calcite-type vanadium borate, spins alternating (0001) planes | AM05 (remark: doubtful: it includes the strain energy of another functional's geometry) | total energy referenced to the ferromagnetically initialised calculation 201.7 meV per V atom
ordered VTa0.5Nb0.5O4 in Immm, no spin | LDA+U (remark: doubtful: it includes the strain energy of another functional's geometry) | total energy referenced to the ferromagnetically initialised calculation 1585 meV per V atom
VNbO4 in Cmmm, spins alternating (010) planes | PBE+U (remark: doubtful: it includes the strain energy of another functional's geometry) | total energy referenced to the ferromagnetically initialised calculation 214.3 meV per V atom
ZrVS4 in Pc, no spin | DFT-r2SCAN (remark: doubtful: it includes the strain energy of another functional's geometry) | total energy referenced to the ferromagnetically initialised calculation 475.3 meV per V atom
LiLaVAs2 in Pmmm, no spin | DFT-r2SCAN (remark: doubtful: it includes the strain energy of another functional's geometry) | total energy referenced to the ferromagnetically initialised calculation 699.6 meV per V atom
spinel Mg2VO4, spins alternating (001) planes | DFT (LDA) (remark: doubtful: it includes the strain energy of another functional's geometry) | total energy referenced to the ferromagnetically initialised calculation 30.38 meV per V atom
ScVZn2 in P4/mmm, spins alternating (001) planes | DFT (LDA) (remark: doubtful: it includes the strain energy of another functional's geometry) | total energy referenced to the ferromagnetically initialised calculation -7.32 meV per V atom
VHfSSe3 in P3m1, spins alternating (10-10) planes | DFT (LDA) (remark: doubtful: it includes the strain energy of another functional's geometry) | total energy referenced to the ferromagnetically initialised calculation 5.20 meV per V atom
ordered Ba0.5Sr0.5VO3 in P-6m2, no spin | DFT-r2SCAN (remark: doubtful: it includes the strain energy of another functional's geometry) | total energy referenced to the ferromagnetically initialised calculation -5.93 meV per V atom
alpha-VSO5 in P4/n, no spin | DFT (LDA) (remark: doubtful: it includes the strain energy of another functional's geometry) | total energy referenced to the ferromagnetically initialised calculation 305.5 meV per V atom
NaVPO5 in C2/c, spins alternating (001) planes | r²SCAN+rVV10 (remark: doubtful: it includes the strain energy of another functional's geometry) | total energy referenced to the ferromagnetically initialised calculation 12.53 meV per V atom
vanadium dioxide(R), spins alternating (110) planes | LDA+U (remark: doubtful: it includes the strain energy of another functional's geometry) | total energy referenced to the ferromagnetically initialised calculation -265.6 meV per V atom